Simulation summary

r2SCAN meta-GGA run on amorphous gallium-zinc oxide (5:1 Ga:Zn), O atom (bonded to 2 Ga and 1 Zn; 3.21 Å from the defect) at interstitial H (charge -1; as H on metal; nearest metals Ga at 1.7 Å, Ga at 1.8 Å, Ga at 2.8 Å, Ga at 3.0 Å and Ga at 3.6 Å) (remark: not checked against measurements; a learned potential made the glass; usually not the lowest form at this charge; includes a lasting rearrangement of the glass; without the cell's charged background, about 0.2 eV higher per unit of positive charge; with the core hole its sign may differ) finished: O 1s binding energy shift in the initial-state approximation, relative to the O mean in the pristine film = 0.31 eV, change in the atom's initial-state O 1s binding energy on introducing the defect = 0.01 eV
r2SCAN meta-GGA run on amorphous indium-zinc oxide (5:1 In:Zn), O atom (neighbours In at 2.17 Å (which has 4 O), In at 2.18 Å (5 O), In at 2.19 Å (6 O), In at 2.33 Å (6 O); 3.61 Å from the defect) at an O vacancy holding two H (charge 0; as two H on metals; the missing O was bonded to 2 In and 1 Zn; nearest metals Zn at 1.9 Å, In at 2.2 Å, In at 2.4 Å, Zn at 3.2 Å and In at 3.4 Å) (remark: not checked against measurements; a learned potential made the glass; the structure isn't a minimum in HSE06; with the core hole its sign may differ) finished: O 1s binding energy shift in the initial-state approximation, relative to the O mean in the pristine film = 0.18 eV, change in the atom's initial-state O 1s binding energy on introducing the defect = 0.52 eV
r2SCAN meta-GGA run on amorphous Ga-Zn oxide (Ga:Zn = 2:1), O atom (bonded to 2 Ga and 1 Zn; 2.99 Å from the defect) at an O vacancy holding one H (charge -1; as H on metal; the missing O was bonded to 3 Ga; nearest metals Ga at 1.6 Å, Ga at 1.7 Å, Ga at 2.2 Å, Zn at 3.3 Å and Ga at 3.5 Å) (remark: not checked against measurements; a learned potential made the glass; metals trap two of the electrons; without the cell's charged background, about 0.2 eV higher per unit of positive charge; with the core hole its sign may differ) finished: O 1s binding energy shift in the initial-state approximation, relative to the O mean in the pristine film = -0.18 eV, change in the atom's initial-state O 1s binding energy on introducing the defect = -0.28 eV
r2SCAN meta-GGA run on amorphous In-Ga-Zn-O (In:Ga:Zn = 3:1:1), O atom (bonded to 3 In and 1 Zn; 2.67 Å from the defect) at an O vacancy (charge 0; the missing O was bonded to 3 In and 1 Zn; nearest metals In at 1.8 Å, In at 2.1 Å, Zn at 2.4 Å, In at 2.4 Å and Ga at 2.9 Å) (remark: not checked against measurements; a learned potential made the glass; with the core hole its sign may differ) finished: O 1s binding energy shift in the initial-state approximation, relative to the O mean in the pristine film = 0.70 eV, change in the atom's initial-state O 1s binding energy on introducing the defect = 0.54 eV